DFT-HSE06 gives fluorite TbO₂ (4f electrons treated as valence) a Tb spin moment of 6.61 μB. Experimentally, it has an ordered moment of 6.25 μB (for Tb).